First-principles data

PET-OMat-S (machine-learned potential) predicts that MgCdC₂N₄ (R3̄m, No. 166) (SL with (m, n) = (1, 1)) has a directionally averaged lattice thermal conductivity κL at 300 K of 3.964 W m-1 K-1, a κ_lat ⊥ c at 300 K of 4.431 W m-1 K-1, a phonon thermal conductivity along the c-axis at 300 K of 3.029 W m-1 K-1 and an average κL at 300 K (isotopically pure) of 3.998 W m-1 K-1.

r2SCAN gives TiPtAuLi (I-4m2) an E_form of -0.65 eV atom⁻¹.

vdW-DF predicts that hexagonal Sb₂Te (P3̄m1, No. 164) (+0.8% uniaxial deformation along [11̄00]) has a density of electronic states g(E) within roughly 0.2 eV on either side of the Fermi level of 0.071 states/eV per atom, an energy relative to the unstrained structure of 0.496 meV per atom and an axial stress under uniaxial loading (tensile positive) of 0.339 GPa.

r2SCAN predicts that CsRb₂Au₃As₂ (R3̄m, No. 166) has a mh* (harmonic average over directions) of 0.628 m_0.

r2SCAN+D3(BJ) gives AsPTe3 (P2/m) (remark: doubtful: the cell and its end members may not have kept one structure) an As₂Te₃–P₂Te₃ mixing energy (R3̄m endmembers as reference) of 6.490 meV per atom.

rVV10 gives ZnWS₄ (C2/c, No. 15) (remark: without LO-TO splitting) a highest phonon wavenumber at q = 0 (without LO–TO splitting) of 428 cm⁻¹.

HSE06 predicts that ScGaN₂ (Cm, No. 8) (-2% uniaxial deformation along [010]) has a calculated E_gap of 3.18 eV.

HSE06 gives Nb4TaMo (P-3m1) a B0 of 196 GPa.

HSE12 gives BaSrGe (F4̄3m, No. 216) a volume per atom of 40.7 A^3/atom.

r2SCAN predicts that LaAgCdSb₂ (P3m1, No. 156) has a volume per atom of 28.7 A^3/atom.

MS0 predicts that Mg₂Hg₂TeSe₃ (Fmm2, No. 42) has an E_form of -0.74 eV atom⁻¹.

r2SCAN gives Mg4AgAl (I422) a (ρλ)_c of 13.94 10⁻¹⁶ Ω m².

r2SCAN predicts that Y6Co4NiPd (I4/mmm) (-2.4% uniaxial strain along [100]) has a lattice constant c of 20.47 angstrom, a density of 6.617 g/cc, an average nearest-neighbor distance of 2.888 angstrom, a minimum distance from Pd to its nearest neighbors of 2.936 angstrom, a distance from Pd to its farthest first-shell neighbor of 2.993 angstrom and an average transverse strain of 0.661 %.

B3LYP gives Ca₄AsSeSCl (I4̄m2, No. 119) (+1% uniaxial deformation along [100]) a calculated E_gap of 2.66 eV.

r2SCAN+rVV10 predicts that KAgZn₃S₂O₂ (Cm, No. 8) has a volume per atom of 16.5 A^3/atom.

r2SCAN+SOC predicts that Hf₂ZrWN₄ (Pmm2, No. 25) has an E_form of -1.41 eV atom⁻¹.